Computed values

crystal; symmetry; theory; formation energy [eV atom⁻¹]
double perovskite Ba2YBiO6; Fm-3m; DFT (r2SCAN); -2.7
CdZnTeSe; I212121; r2SCAN+rVV10; -0.6
Ag6SnF12; R-3; DFT (r2SCAN); -1.6
MgAl2Cl8; C2/c; r2SCAN+rVV10; -1.9
MnSnF4; P-1; r2SCAN+U; -2.7
α-LiSiON; -; DFT (r2SCAN); -2.0
Ca6ZrS8; Fm-3m; DFT (r2SCAN); -2.3
Cu2HgGeSe3S; Cm; DFT (r2SCAN); -0.3
wurtz-stannite Li2CdSnS4; -; DFT (r2SCAN); -1.0
MnAlCrO4; Imma; r2SCAN+U; -2.7
BaCaCrF7; P2/c; r2SCAN+U; -3.8
FrLaF4; Pnma; DFT (r2SCAN); -3.9
2H-LaBr2; -; r2SCAN+rVV10; -2.1
ZnBeSe2; I-42d; DFT (r2SCAN); -0.9
elpasolite Cs2LiYCl6; Fm-3m; r2SCAN+rVV10; -2.5
CrP2O8; C2/c; DFT (r2SCAN); -1.9
Al2HfO5; Cmcm; DFT (r2SCAN); -3.4
AlNbO4; Pbcn; DFT (r2SCAN); -3.1
SnMoO2; P2/c; r2SCAN+U+rVV10; -1.5
SrDy2S4; Pnma; DFT (r2SCAN); -2.5
Ba2CeSbO6; C2/m; r2SCAN+U; -3.0
HgCdO2; C2/m; DFT (r2SCAN); -0.9
CaSn4Te5; I4/mmm; r2SCAN+rVV10; -0.6
Ba3Sc(CO3)F7; Cmcm; DFT (r2SCAN); -3.7